Q: What does DFT (PBEsol) give for ScAlO3 [R3c] (remark: without LO-TO splitting)?
A: The highest Γ-point phonon frequency is 697 cm⁻¹.